compound & symmetry & method & magnetic moment [μ_B/atom] \\
\hline
Fr₂Rh₃O₄ & No. 69 & r²SCAN & 0.0 \\